{"formula": "GaN", "sg": "P-6m2", "xc": "PET-OMAD-S (machine-learned potential)", "total energy per atom referenced to the wurtzite (B4) structure [meV/atom]": 876.7}
{"formula": "B1 AlN", "xc": "PET-OMat-S (machine-learned potential)", "total energy per atom referenced to the wurtzite (B4) structure [meV/atom]": 178.0}
{"formula": "rocksalt CdS", "sg": "Fm-3m", "xc": "PBE+D3", "total energy per atom referenced to the wurtzite (B4) structure [meV/atom]": 88.55}
{"formula": "BN", "sg": "P-6m2", "xc": "DFT-PBE", "remark": "doubtful: it includes the strain energy of another functional's geometry", "total energy per atom referenced to the wurtzite (B4) structure [meV/atom]": 2511}
{"formula": "B1 MgTe", "xc": "PBE+D3(BJ)", "total energy per atom referenced to the wurtzite (B4) structure [meV/atom]": -34.68}
{"formula": "sodalite-type MgO", "xc": "rVV10", "total energy per atom referenced to the wurtzite (B4) structure [meV/atom]": 90.05}
{"formula": "InN", "sg": "P-6m2", "xc": "rSCAN", "remark": "doubtful: it includes the strain energy of another functional's geometry", "total energy per atom referenced to the wurtzite (B4) structure [meV/atom]": 589.4}
{"formula": "NaCl-type CuCl", "xc": "PET-MAD-S 1.6 (machine-learned potential)", "total energy per atom referenced to the wurtzite (B4) structure [meV/atom]": 143.6}
{"formula": "BP", "sg": "P-6m2", "case": "atoms initially in the WC-type arrangement", "xc": "DFT (LDA)", "remark": "doubtful: it includes the strain energy of another functional's geometry", "total energy per atom referenced to the wurtzite (B4) structure [meV/atom]": 1258}
{"formula": "6H-ZnSe", "case": "initial space group P63mc", "xc": "vdW-DF2", "total energy per atom referenced to the wurtzite (B4) structure [meV/atom]": 0.04}
{"formula": "ZnO", "sg": "P42/mnm", "xc": "PET-OMAD-S (machine-learned potential)", "total energy per atom referenced to the wurtzite (B4) structure [meV/atom]": 31.57}
{"formula": "NaCl-type CuI", "xc": "DFT (LDA)", "remark": "doubtful: it includes the strain energy of another functional's geometry", "total energy per atom referenced to the wurtzite (B4) structure [meV/atom]": 191.7}
{"formula": "CdTe", "sg": "P63/mmc", "xc": "DFT (LDA)", "remark": "doubtful: it includes the strain energy of another functional's geometry", "total energy per atom referenced to the wurtzite (B4) structure [meV/atom]": 136.3}
{"formula": "HgTe", "sg": "P63/mmc", "xc": "MACE-MPA-0 (machine-learned potential)", "total energy per atom referenced to the wurtzite (B4) structure [meV/atom]": 201.8}
{"formula": "rocksalt AlAs", "sg": "Fm-3m", "xc": "PET-MAD-S 1.6 (machine-learned potential)", "total energy per atom referenced to the wurtzite (B4) structure [meV/atom]": 343.1}
{"formula": "B1 InSb", "xc": "DFT (LDA)", "remark": "doubtful: it includes the strain energy of another functional's geometry", "total energy per atom referenced to the wurtzite (B4) structure [meV/atom]": 78.73}
{"formula": "zincblende SiGe", "sg": "F-43m", "xc": "GFN1-xTB (tight binding)", "total energy per atom referenced to the wurtzite (B4) structure [meV/atom]": -12.77}
{"formula": "AlSb", "sg": "Cmcm", "xc": "WC", "remark": "doubtful: it includes the strain energy of another functional's geometry", "total energy per atom referenced to the wurtzite (B4) structure [meV/atom]": 123.9}
{"formula": "zincblende ZnS", "sg": "F-43m", "xc": "Stillinger-Weber (force field)", "total energy per atom referenced to the wurtzite (B4) structure [meV/atom]": 0.00}
{"formula": "zincblende SnGe", "xc": "revPBE", "remark": "doubtful: it includes the strain energy of another functional's geometry", "total energy per atom referenced to the wurtzite (B4) structure [meV/atom]": -16.68}
{"formula": "GaP", "sg": "R-3m", "xc": "DFT-PBE", "remark": "doubtful: it includes the strain energy of another functional's geometry", "total energy per atom referenced to the wurtzite (B4) structure [meV/atom]": 122.1}
{"formula": "δ-WN", "xc": "MACE-MPA-0 (machine-learned potential)", "total energy per atom referenced to the wurtzite (B4) structure [meV/atom]": -94.68}
{"formula": "rock-salt AlP", "sg": "Fm-3m", "xc": "MACE-MPA-0 (machine-learned potential)", "total energy per atom referenced to the wurtzite (B4) structure [meV/atom]": 289.3}
{"formula": "BeO", "sg": "Fm-3m", "xc": "PW91", "remark": "doubtful: it includes the strain energy of another functional's geometry", "total energy per atom referenced to the wurtzite (B4) structure [meV/atom]": 336.4}